compound	symmetry	functional	net magnetic moment [μB/atom]
Zn3Sb2As4	P21	r2SCAN+rVV10	0.0